First-principles data

the aqueous cleavage of the Ge-Ge bond of GeH2(GeH3)-GeH3 (a cluster model of germanium) by water, 4 further explicit waters, in pure water, direct path with no adduct / r²SCAN-D4/SMD//B3LYP-D4 (remark: this method missed its lab check; the change with temperature is unreliable; ωB97M-V's barriers for Ge and SiGe are far above those from measured etch rates) / log10 k (Eyring, per bond, k in s⁻¹, 80 °C, pure water): -12.3 / log10 k (Eyring, per bond, k in s⁻¹, 160 °C, pure water): -9.3
ZrO<sub>2</sub> in the tetragonal P42/nmc structure with La replacing 3.12% of the cations and H replacing 1.56% of the anions, stress-free, one quasi-random Zr31LaO63H cell / PBEsol (remark: not checked against measurements) / average high-frequency dielectric constant ε<sub>∞</sub>: 5.58